1. Y2NiGeO6 (space group No. 148): PBEsol (remark: without LO-TO splitting) highest Γ-point phonon frequency 688 1/cm
2. GaMg3La4 (space group No. 166), +3% strain along [1-100], no Poisson relaxation: MACE-MPA-0 (machine-learned potential) lowest zone-center optical phonon frequency (negative if imaginary) 53.39 1/cm